Calculated properties

EAM (force field) run on PdMg₅ (P4/mmm) (remark: doubtful: it relaxed to a cell whose proportions differ from the given one's by over 8%) finished: elastic stiffness constant C44 = 27.24 GPa, Poisson's ratio (Hill) = 0.309, longitudinal wave velocity of the polycrystalline aggregate = 4.862 km/s, speed of sound (shear waves, polycrystal) = 2.554 km/s, Debye temperature from elastic wave velocities = 307.3 K
r2SCAN+rVV10 run on InMoOCl₄ (C2) finished: m_h* (harmonic average over directions) = 0.939 m0, max. atomic spin moment m_s = 0.454 μB
PET-OMAD-S (machine-learned potential) run on Cu₅Rh (R32) finished: formation energy = 0.03 eV/atom
rev-vdW-DF2 run on Be₂Ge₂BiSb₃ (C2) finished: N(E) within ~0.2 eV of E_F = 0.032 states/eV per atom
DFT-r2SCAN run on Sn₂CaS₃ (P-3m1) finished: formation energy = -1.05 eV/atom
TM run on Cu₃SrBa₂O₆ (C2/m) (remark: doubtful: it includes the strain energy of another functional's geometry) finished: alloy formation enthalpy from the P4/mmm parent compounds SrCuO₂ and BaCuO₂ = 10.04 meV per atom
DFT (LDA) run on tetragonal PbTiO3 (P4mm), +2% biaxial strain in the (110) plane (remark: doubtful: it relaxed to a cell whose proportions differ from the given one's by over 8%) finished: elastic strain energy = 6.362 meV per atom, half-trace of the in-plane stress tensor (compression negative) = 4.198 GPa
DFT-r2SCAN run on Rh2PtSn (P4/mmm) finished: mean atomic volume = 15.5 Å³ per atom
DFT-PBEsol run on InGa₃P₂Bi₂ (Pm) (remark: without LO-TO splitting) finished: highest Γ-point phonon frequency = 319 cm-1
DFT-PBEsol run on Zn₃Pt₆Mo₂Cr (Cmmm) (remark: not the ground state; without LO-TO splitting) finished: highest Γ-point phonon frequency = 246 cm-1
DFT-PBEsol run on Ga₂YLaGe₂ (P-3m1) (remark: doubtful: the cell's symmetry or starting geometry may have kept it from a lower structure) finished: N(E) within ~0.2 eV of E_F = 0.310 states/eV per atom, polarization-averaged intraband plasma energy = 3.388 eV, Drude ħω_p (ab-plane component) = 3.637 eV, c-axis Drude plasma frequency = 2.825 eV, orientation-averaged ρλ product = 26.93 10⁻¹⁶ Ω m², resistivity–mean free path product in the basal plane = 24.30 10⁻¹⁶ Ω m²
DFT-PBEsol run on NaLi2AsBr6 (R-3) finished: m_h* (harmonic average over directions) = 2.324 m0, Hill-averaged shear modulus G_H = 8.86 GPa, VRH Young's modulus = 22.14 GPa, elastic stiffness constant C11 = 38.84 GPa, elastic stiffness constant C12 = 11.55 GPa